{"compound": "[Ce(C₂H₄NO₂)(H₂O)₇]²⁺ in aqueous solution", "system": "tricapped trigonal prismatic, doublet, ligand bound by 2 carboxyl O; ligand, in any protonation state: glycinate", "method": "B3LYP-D4/C-PCM with no outer waters", "shortest bond length from Ce to the ligand's carboxyl O [Å]": 2.532, "longest bond length from Ce to the ligand's carboxyl O [Å]": 2.613, "shortest bond length from Ce to water [Å]": 2.590, "longest bond length from Ce to water [Å]": 2.628}
{"compound": "aqueous [Ce(C2H3O2)2(H2O)6]⁺", "system": "capped square antiprismatic, doublet, ligand bound by 3 carboxyl O; ligand, in any protonation state: acetate", "method": "B3LYP-D4/C-PCM with no outer waters", "shortest bond length from Ce to the ligand's carboxyl O [Å]": 2.524, "longest bond length from Ce to the ligand's carboxyl O [Å]": 2.586, "shortest bond length from Ce to water [Å]": 2.601, "longest bond length from Ce to water [Å]": 2.640}